First-principles data

formula	space group	functional	result
CsRbMoSe4	P21/m	r2SCAN+rVV10	mean Bader charge (Cs) 0.82 e; mean Bader charge (Rb) 0.81 e; mean Bader charge (Mo) 1.32 e; mean Bader charge (Se) -0.74 e
V2Co2Ir2ZnAl	P-4m2	DFT (r2SCAN)	mean Bader charge (V) 1.22 e; mean Bader charge (Co) -0.23 e; mean Bader charge (Ir) -2.18 e; mean Bader charge (Zn) 0.28 e; mean Bader charge (Al) 2.10 e
C2H6Br2S	P21/c	r2SCAN+rVV10	mean Bader charge (C) -0.18 e; mean Bader charge (H) 0.10 e; mean Bader charge (S) 0.27 e; mean Bader charge (Br) -0.26 e
LaNi2Zn10	Fmmm	DFT (r2SCAN)	mean Bader charge (La) 1.40 e; mean Bader charge (Ni) -0.37 e; mean Bader charge (Zn) -0.06 e
MnTeS4	P2/m	r2SCAN+rVV10	mean Bader charge (Mn) 1.32 e; mean Bader charge (Te) 1.27 e; mean Bader charge (S) -0.65 e
CoRhIr2	I-4m2	DFT (r2SCAN)	mean Bader charge (Co) 0.55 e; mean Bader charge (Rh) -0.04 e; mean Bader charge (Ir) -0.25 e
Ir2CoGa	Fm-3m	DFT (r2SCAN)	mean Bader charge (Ir) -0.72 e; mean Bader charge (Co) 0.58 e; mean Bader charge (Ga) 0.86 e
SrSnS2	Pmn21	r2SCAN+rVV10	mean Bader charge (Sr) 1.52 e; mean Bader charge (Sn) 1.02 e; mean Bader charge (S) -1.27 e